Computed values

When the reaction [C11H19O2]* + HfCp(NMe2)3 → NMe2* + [C11H19O2]Hf(C5H5)(NMe2)2* (HfCp(NMe2)3 = (cyclopentadienyl)tris(dimethylamido)hafnium) at a full inhibitor layer of 2,2,6,6-tetramethyl-3,5-heptanedione (enol) (bound by Hthd + OH* → C11H19O2* + H2O; 1.4 per nm²), less one molecule per cell, on amorphous SiO₂ with 4.1 OH per 100 Å² of surface (1.45 nm² periodic slab, gas held at 10 Pa) is calculated with transition-state theory on optB88-vdW//r2SCAN+rVV10 (remark: not checked against measurements; an unconfirmed saddle; one patch of a glass that a learned potential made; other bonds change too; the slab has a lower form; with estimated vibrations), the log10(r_net / s⁻¹) per site at 150 °C, competing reactions neglected is -27.1, the log10(r_net / s⁻¹) per site at 250 °C, competing reactions neglected is -22.8 and the log10(r_net / s⁻¹) per site at 350 °C, competing reactions neglected is -19.9.